Simulation summary

When vacancy-mediated migration of sodium in RuTi [Pm$\bar{3}$m] (on Ti's site, paired with a vacancy of Ti, rich limits set by the pure elements or spontaneous vacancies, ignoring other compounds) is calculated with PBEsol on r2SCAN geometries (remark: the same calculation in r2SCAN missed its lab check; may not be converged with the cell's size; an upper bound; diffusion in real samples may be far faster), the activation energy for diffusion including vacancy formation in the ruthenium-rich limit is 5.22 eV and the activation energy for diffusion including vacancy formation in the titanium-rich limit is 6.73 eV.